Formula, Space group, System, Functional, Surface energy [J/m2]
(11-20)-oriented LiDySe2 surface, "R-3m, No. 166", 4.0 Å thick film, SevenNet-l3i5 (machine-learned potential), 0.6
(100)-oriented La3Bi7 surface, "Cmmm, No. 65", 9.7 Å thick film, DFT (r2SCAN), 0.4